Calculations on CaCu5-type Cu₅La with rev-vdW-DF2 yield a calculated electronic band gap of 0.00 eV. Measurements on it find a band gap of 0 eV (Haucke compound, a metal, no gap). With rev-vdW-DF2, we obtain for Ge₂SbGaSe₅ (space group P3m1, trigonal) a volume per atom of 23.5 Å³ per atom.